1. Co₄Cu₃CaO₁₂ in Im3̄, double counting: following, bands: r2scan, kelvin: 600: r²SCAN+DMFT at 600 K, paramagnetic, with an assumed rate for phonons (remark: with mostly assumed scattering) thermoelectric power calculated within DMFT at 600 K 155 uV/K
2. Cu₇Mn in Fm3̄m, double counting: fixed, bands: r2scan, kelvin: 600: r²SCAN+DMFT at 600 K with a fixed double counting, paramagnetic, with an assumed rate for phonons thermoelectric power calculated within DMFT at 600 K 45 uV/K
3. Cu₃MnMg₂Sb₃ in Imm2, double counting: fixed, bands: r2scan, kelvin: 600: r²SCAN+DMFT at 600 K with a fixed double counting, paramagnetic, with an assumed rate for phonons (remark: sensitive to the assumed scattering) thermoelectric power calculated within DMFT at 600 K 68 uV/K
4. Al₄Ga₂Ru₉Fe₂Ta in C2/m, double counting: fixed, bands: r2scan, kelvin: 600: r²SCAN+DMFT at 600 K with a fixed double counting, paramagnetic, with an assumed rate for phonons (remark: sensitive to the assumed scattering) thermoelectric power calculated within DMFT at 600 K 46 uV/K
5. Cu₃MnMg₂Sb₂As in Imm2, double counting: fixed, bands: r2scan, kelvin: 600: r²SCAN+DMFT at 600 K with a fixed double counting, paramagnetic, with an assumed rate for phonons (remark: sensitive to the assumed scattering) thermoelectric power calculated within DMFT at 600 K 69 uV/K
6. L12 Ni₃Fe, double counting: fixed, bands: r2scan, kelvin: 600: r²SCAN+DMFT at 600 K with a fixed double counting, paramagnetic, with an assumed rate for phonons (remark: sensitive to the assumed scattering) thermoelectric power calculated within DMFT at 600 K 30 uV/K